At the PET-OMat-S (machine-learned potential) level, TiCu3 in Pm-3m shows a highest zone-centre vibration of the computed cell of 231.3 cm⁻¹.

According to WC, Ga3AlSb3N in Pmm2 has a calculated band gap of 0.0 eV.

According to SevenNet-0 (machine-learned potential), CaOF in C2/m has a formation energy of -2.9 eV per atom.

According to vdW-DF3-opt1, ZrPdAuSn in F-43m has a lowest optical phonon at the zone centre (negative if imaginary) of 85.67 cm⁻¹.

According to GAM, Mg2Cd4SeTe5 in P3m1 has an elastic Debye temperature of 170.1 K.

According to PBEsol, BaAlGa2Si in I4mm has a transverse speed of sound in a polycrystal of 2.790 km/s and an elastic Debye temperature of 330.3 K.

According to LC-ωPBE, Sr2CoZnO2Se2 in P3m1 (-0.5% axial strain in the [11-20] direction) (remark: not the ground state) has a calculated band gap of 7.3 eV.

According to PBEsol, ordered Cs0.75Rb0.25CaAs0.5Sb0.5 in I4mm has a bulk modulus of 20 GPa.

According to PBEsol, SrAg2GaSn in Imm2 has a bulk modulus of 62 GPa.

According to r²SCAN, Li2TlPO4 in I-42m (-0.5% axial strain in the [100] direction) has a calculated band gap of 3.9 eV.

According to rev-vdW-DF2, Ba4BiAsO8 in Cmmm has a mean electron effective mass of 0.53 electron masses.

At the HSEsol+SOC level, AgPt in P4/mmm (superlattice with 1/1 periodicity) shows a volume of 16 Å³ per atom.

At the PBEsol level, Mg4HgZnO6 in P-3m1 shows a mean electron effective mass of 0.39 electron masses.

According to HSE06, Ir4Ni in R-3m ((0001) plane strained biaxially by -3%, remaining dimensions unchanged) has a calculated band gap of 0.0 eV.

According to PET-OMAD-S+D3(BJ) (machine-learned potential), ordered In0.2Ga0.8P0.6Sb0.4 in R3m (biaxial ε∥ = -1.5%, (0001) plane) has a volume of 23 Å³ per atom.

According to HSE06, HfSe in P63/mmc (on the lattice of TiSe) has a lowest optical phonon at the zone centre (negative if imaginary) of 160.1 cm⁻¹.

According to LDA, RuNi2Cu in P-6m2 (-2.25% uniaxial strain along [1-100]) has a density of states within about 0.2 eV of the Fermi level of 1.094 states/eV per atom and a mean Fermi velocity of 3.148 10⁵ m/s.

According to r2SCAN+D4, ordered CsLi2P0.5Sb0.5 in Pmm2 has a hole mass (harmonic mean over directions) of 0.429 m_e.

At the HSE06 level, α-tin in Fd-3m (biaxial ε∥ = +4.5%, (001) plane) (remark: doubtful) shows a calculated band gap of 0.2 eV. When unstrained Sn (α (gray tin), Fd-3m) is measured, the band gap is 0.0 eV (zero-gap).

At the LDA level, Co4S3OCl4 in P3m1 shows a calculated band gap of 0.4 eV.

According to r²SCAN, Zn6S5O in Pm has a lattice constant a of 6.426 Å, a lattice constant b of 3.723 Å, a lattice constant c of 9.340 Å, a density of 4.340 g/cm³, a mean distance to the nearest neighbour of 2.210 Å and a β of the conventional cell of 103.2 °.

At the HSE06+D3 level, BeMn2O8 in P-3m1 shows a calculated band gap of 2.6 eV.

At the PBEsol level, Mg2TaPt3 in P4/mmm (remark: without LO-TO splitting) shows a highest zone-center phonon frequency of 311 cm⁻¹.

According to PET-OMAD-S (machine-learned potential), GaB3Sb2As2 in Cm (-2% uniaxial strain along [010]) (remark: without LO-TO splitting) has a highest zone-center phonon frequency of 629 cm⁻¹.